Formula, Case, Method, Integrated spin density summed over all K sites [electrons], Integrated spin density summed over all O sites [electrons], Integrated spin density summed over all Zn sites [electrons]
ZnO (zinc monoxide), "potassium-on-zinc substitution, charge 0, spin 1/2, about Cs symmetry", r²SCAN on HSE06 geometries, 0.01, 0.88, 0.11